Formula  Space group  Functional  Result
Br1 Cl5 K2 Tc1  I4mm  r2SCAN+rVV10  valence-band hole effective mass within the ab plane 1.5 m_e
Ir2 Sb2 Sc1 Ta1  Pmn2₁  r2SCAN  mh* along a 0.30 m_e; hole effective mass along the c axis 0.71 m_e
Ca3 N6 Th2 Zr1  C2/m  r2SCAN  hole effective mass along the b axis 1.4 m_e; hole effective mass at 18 degrees from the direction perpendicular to the ab plane 2.4 m_e; mh at 18° to [100] 5.7 m_e
Li4 N6 Si2 Sr3  C2/m  r2SCAN  hole effective mass along the b axis 0.58 m_e; effective mass of holes in a direction inclined at 9° to [101] 0.69 m_e; effective mass of holes in a direction inclined at 8° to [101̄] 9.7 m_e
Co2 K3 O4  C2/c  r2SCAN+U  valence-band hole effective mass at an angle of 2° to c 1.9 m_e; hole effective mass along the b axis 15 m_e; hole effective mass at 2° from the normal to the bc plane 36 m_e
C₁₃H₁₂N₂O₄  P2₁  r2SCAN+rVV10  mh* along a 3.8 m_e; hole effective mass along the b axis 21 m_e
Ni1 O5 Pd1 Sr2  Cmc2₁  r2SCAN+U  hole effective mass along the c axis 1.6 m_e; hole effective mass along the b axis 4.1 m_e; mh* along a 8.3 m_e
Cl5 K1 Pb2  P2₁/c  r2SCAN+rVV10  hole effective mass at 13 degrees from the direction perpendicular to the ab plane 1.4 m_e; hole effective mass along the b axis 2.9 m_e; mh at 13° to [100] 4.2 m_e
O8 S2 Tl1 Y1  P3̄m1  r2SCAN  valence-band hole effective mass within the ab plane 5.1 m_e; hole effective mass along the c axis 8.7 m_e
LaPuH2Cl4  P-6m2  r2SCAN+rVV10  valence-band hole effective mass within the ab plane 18 m_e
Ge1 Te4 V1  Cmc2₁  r2SCAN+rVV10  mh* along a 0.45 m_e; hole effective mass along the c axis 1.8 m_e; hole effective mass along the b axis 20 m_e
ordered Rb₀.₅K₁.₅AgBi  Pm  r2SCAN+rVV10  effective hole mass along the ab-plane normal 1.9 m_e; hole effective mass along the b axis 2.0 m_e; mh* along a 3.1 m_e